First-principles data

With r2SCAN+rVV10, we obtain for NaTiVTe4 in P1 a DOS at the Fermi level (SOC included) of 0.34 per eV per atom.
Calculations on O3 Pt1 Se1 in #11 with r2SCAN+rVV10 yield a bulk elastic modulus of 35 GPa.
Calculations on Co1 F8 Y2 in #12 with r2SCAN+U yield a zz component of the Y electric-field-gradient tensor in its principal axis system of 8.18 ×10²¹ V/m², an electric field gradient asymmetry η at the yttrium nucleus of 0.59, a zz component of the Co electric-field-gradient tensor in its principal axis system of -9.89 ×10²¹ V/m², an electric field gradient asymmetry η at the cobalt nucleus of 0.42, a Co quadrupolar coupling magnitude of 100 MHz and a highest nuclear quadrupole resonance frequency of cobalt of 21.1 MHz.
With r²SCAN, we obtain for Ge6 Ti2 W1 in #21 a free-carrier plasma energy without interband screening of 3.56 eV, a smallest principal value of unscreened ħω_p of 3.33 eV, a lowest bulk plasmon energy of 19.15 eV, a solar energy absorption of an opaque layer of 45 %, a light transmittance τv of a 10 nm layer of 15 % and a width of the hyperbolic frequency range of 0.00 eV.
With r²SCAN, we obtain for Co2 Ni1 Rb2 S4 in #69 an average QTAIM charge of Rb of 0.82 e, an average QTAIM charge of Ni of 0.44 e, an average QTAIM charge of Co of 0.59 e and an average QTAIM charge of S of -0.81 e.
Calculations on EuCrF6 in Fm-3m with HSE yield a calculated E_gap of 3.09 eV.
Calculations on C9H10O4 in P1 with r2SCAN+rVV10 shifted to the HSE06 gap yield a RI at 589 nm (vibration direction 37° from a) of 1.52, a principal refractive index at 589 nm (24° from b) of 1.82 and a n(589 nm) at 20° from c of 2.05.
Calculations on CaCu6In6 in Immm with r²SCAN yield a free-carrier plasma energy without interband screening of 5.45 eV, a smallest principal value of unscreened ħω_p of 4.99 eV, a lowest bulk plasmon energy of 12.11 eV, a −ε1/ε2 at 633 nm of 0.43, a solar energy absorption of an opaque layer of 29 % and a light transmittance τv of a 10 nm layer of 17 %.